DFT results

Within r2SCAN+rVV10, F32Ge8Hf2MoTa in P-1, #2 is found to have a mass density of 4.74 g/cm3, an energy above the convex hull of competing phases of 50 meV atom⁻¹ and a cohesive energy per atom of 4.83 eV/atom.

The (102) surface of Zn3BeS4 in I-42m was studied in r2SCAN meta-GGA, where its γ_surf equals 0.57 J/m^2.

Within r2SCAN meta-GGA, an interstitial hydrogen atom in AlRu4Si3 in P4/mmm, #123 is found to have a binding energy (BE) of one additional H atom of -1.16 eV, a V(host + one H atom) − V(host) of 4.2 Å3 and a change in the cell's net magnetic moment due to a single hydrogen interstitial of 0.00 μB.

Within DFT (PBEsol), HfLiN6NaZr3 in P3112, #151 is found to have a formation enthalpy of -1.50 eV/atom.

BiO6RhTe in P-31c, #163 was studied in HSE06 hybrid DFT, where its calculated smallest direct gap equals 2.71 eV.

GaRbSe3 in P21/c, #14 was studied in Slack's formula on r2SCAN+rVV10's elastic constants, where its κ_lat at room temperature from Slack's equation equals 0.1 W m-1 K-1.

Within DFT (PBEsol), Au2N3Ta4 in P63/mmc, #194 is found to have a mean atomic volume of 12.8 Å³/atom.

Within r2SCAN meta-GGA, O5Sr3Ti in P4/mmm, #123 is found to have a magnetization M of 0.00 Bohr magnetons per atom.

Ni6GaSi in P4/mmm was studied in r2SCAN meta-GGA, where its formation enthalpy equals -0.36 eV/atom.

Within a calculation of effective masses (r2SCAN on HSE06's structure, without spin-orbit coupling), Ge3N4 in P31c, #159 is found to have a splitting between the spin-up and spin-down conduction band minima of 0.00 eV, an energy of the next band above the CBM at the same k-point, relative to the CBM of 1.66 eV, a smallest energy separation to the next band among states near the valence band maximum of 0.37 eV, a smallest principal effective mass of holes of 0.50 m0, a largest principal effective mass of holes of 44.03 m0 and a magnitude of the exchange splitting of the valence band edge of 0.00 eV.

Within r2SCAN+rVV10, Cs8I6Pd in I4/mmm, #139 is found to have a G of 7 GPa and an E of 17 GPa.

C2NNb4 in I4/mmm, #139 was studied in r2SCAN meta-GGA, where its mean atomic volume equals 12.4 Å³/atom.

Within the study of adsorption in HSE06+D4 (starting from r2SCAN's structures), Ba2P2Zn(010) surface in Ibam, #72 is found to have a CO adsorption energy (HSE06+D4) of -0.63 eV.

Hf24O64PbSi7 in P1, #1 was studied in r2SCAN meta-GGA, where its formation enthalpy equals -3.52 eV/atom.

Within DD-RSH-CAM with spin-orbit coupling, CaCdGe2N4 in I-4, #82 is found to have a calculated band gap Eg of 2.94 eV.

AlF7Hf in P21/c, #14 was studied in r2SCAN meta-GGA, where its mass density equals 5.45 g/cm3, its energy above the convex hull of competing phases equals 6 meV atom⁻¹ and its cohesive energy per atom equals 5.77 eV/atom.